formula & system & theory & remark & result \\
\hline
bare Mo(110) & reaction EtOH → OEt* + H* (by O-H scission; EtOH = ethanol), 1.12 nm² cell & r2SCAN+rVV10 & - & Bader net atomic charge of the reacting O at the saddle point -1.16 e; Bader net atomic charge of the reacting H at the saddle point 0.21 e \\
non-crystalline In-Ga oxide of metal composition In:Ga = 1:2 & Ga atom (neighbours O at 1.81, 1.84, 1.93 and 2.15 Å; H at 1.72 Å; nearest metal Ga at 2.80 Å; 1.72 Å from the defect) at an O vacancy holding two H (charge +2; as one H on metal and a hydroxyl; the missing O was bonded to 4 Ga; nearest metals Ga at 1.8 Å, Ga at 2.0 Å, Ga at 2.2 Å, Ga at 2.2 Å and Ga at 3.3 Å) & r2SCAN meta-GGA & not checked against measurements; a learned potential made the glass; without the cell's charged background, about 0.2 eV higher per unit of positive charge; with the core hole its sign may differ & Ga 1s binding energy shift without final-state effects, relative to the Ga average in the defect-free film 0.12 eV; Ga 1s binding energy shift without final-state effects, relative to the same atom in the absence of the defect 0.17 eV \\
AlMe3 adsorbed on GaN(10-10), with one F on each top Ga and one H on each top N & intact molecule, surface coverage 1.01 nm^-2 & rev-vdW-DF2//r2SCAN+rVV10 & not checked against measurements; counts from the monomer, though the vapour can be largely dimers; at best metastable, as a reacted form is lower in r2SCAN+rVV10 & E$_{ad}$ (negative values indicate attraction to the surface) -0.89 eV \\
SiF$_{2}$Br⁻ + I dissociation channel of isolated SiF$_{2}$BrI⁻ & - & ωB97M-V//ωB97X-D3(BJ) & not checked against measurements & reaction energy for dissociation at 0 K 1.49 eV \\
electron-induced loss of a singly charged chlorine cation from gas-phase SiCl(SH) leaving neutral Si(SH) and 2 free electrons & - & PBE0-D3(BJ)//ωB97X-D3(BJ) & not checked against measurements & thermochemical onset at 0 K 17.27 eV \\
the gas-phase reaction AlF(OH)2 → Al(OH)2 + F & - & a collision-limit estimate on ωB97M(2)//PBE0-D3(BJ) & not checked against measurements & upper-bound log10 k(p→∞) at 200 °C, with k in s⁻¹ -54.5; upper-bound log10 k(p→∞) at 300 °C, with k in s⁻¹ -42.1; upper-bound log10 k(p→∞) at 400 °C, with k in s⁻¹ -33.3 \\
the aqueous cleavage of the Si-O bond of SiF3-OH by water & 3 further explicit waters, in pure water, associative path & LC-ωPBE-D3(BJ)/SMD//B3LYP-D4 & this method missed its lab check; in ωB97M-V/SMD it lies below a neighboring minimum, so is no barrier from that side & relative free energy of the second transition structure (H transfer) at 25 °C, with the sum of the isolated reactants set to zero -1.1 kJ/mol \\
SiH$_{3}$(NiPr$_{2}$) adsorbed at the bare ($\bar{1}$11) face of monoclinic HfO$_{2}$ & intact molecule, surface coverage 0.76 nm^-2 & r2SCAN+rVV10 & at best metastable, as a reacted form is lower in r2SCAN+rVV10 & shortest adsorbate–surface N–Hf distance 2.49 Å; shortest adsorbate–surface H–Hf distance 2.17 Å; shortest adsorbate–surface Si–O distance 1.78 Å; largest-magnitude change in Si-N bond length on adsorption (signed) 0.149 Å; largest-magnitude change in Si-H bond length on adsorption (signed) 0.105 Å; largest-magnitude change in C-N bond length on adsorption (signed) 0.039 Å \\
Ge:Bi (Fd-3m, [Bi] = 2.0×10²⁰ cm⁻³, 0.463% of Ge sites) & periodically repeated neutral dopants, lattice constants fixed at the undoped r2SCAN values, no SOC, L-point conduction band edge & TASK on r2SCAN geometries & the same calculation in HSE06 missed its lab check; the sampled k-points may miss some valleys & blue shift of the absorption edge of the undoped host at the same electron concentration in jellium 0.296 eV; optical mass of the pristine host at the same free-electron density with compensating jellium 0.140 mₑ; bare plasma energy of the jellium-doped host at the same electron density 1.41 eV \\
NH$_{3}$-mediated Si–O bond hydrolysis in Si(OH)F$_{2}$–OSiH$_{3}$ (SiO$_{2}$ cluster model) in water & 3 extra explicit H2O, [etchant] = 1 M, associative pathway & ωB97M-V/SMD//B3LYP-D4 & this method missed its lab check & gas-phase electronic energy term in the Gibbs free energy barrier ΔG‡ at 25 °C 75.5 kJ/mol; continuum solvation correction ΔΔG_solv to the free-energy barrier at 25 °C -5.9 kJ/mol; vibrational zero-point term in the activation Gibbs energy at T = 25 °C -7.6 kJ/mol; thermal enthalpy contribution to the Gibbs free energy of activation at 25 °C -2.1 kJ/mol; entropy term (-TΔS) of the free energy barrier at 25 °C 4.0 kJ/mol \\
wurtzite cadmium(II) selenide & substitutional Ru impurity at the Cd site, chemical potentials referenced to the elemental phases & HSE06 hybrid DFT & a hybrid suits this metal reservoir poorly; not checked against measurements & E$_{form}$ (E$_{F}$ at midgap) 2.51 eV; favoured charge state with the Fermi energy at the middle of the band gap 0.00 e; formation energy E$_{f}$ of the defect with charge +2 for a Fermi level at the top of the valence band 1.43 eV; formation energy E$_{f}$ of the defect with charge +1 for a Fermi level at the top of the valence band 1.86 eV; formation energy E$_{f}$ of the defect with charge 0 for a Fermi level at the top of the valence band 2.51 eV \\
a-Ga$_{2}$O$_{3}$ & Ga atom (bonded to 5 O at 1.86 to 2.10 Å), no defects, quench #4 & r2SCAN with semicore states & such values missed their lab check; a learned potential made the glass & C_Q (e²qQ/h) of ⁷¹Ga -22.5 MHz \\